Simulation summary

transition-state theory on CCSD(T)//PBE0-D3(BJ) gives the gas-phase reaction NiI2 + H2 → NiHI + HI (remark: not checked against measurements; the saddle lies below the separated products; the program warned about an electronic state; a large T1 diagnostic; oxidative addition wasn't searched) a log10 of the pseudo-first-order rate constant in s⁻¹ at 100 Pa of co-reactant and 200 °C of -8.3, a log10 of the pseudo-first-order rate constant in s⁻¹ at 100 Pa of co-reactant and 300 °C of -5.6 and a log10 of the pseudo-first-order rate constant in s⁻¹ at 100 Pa of co-reactant and 400 °C of -3.8.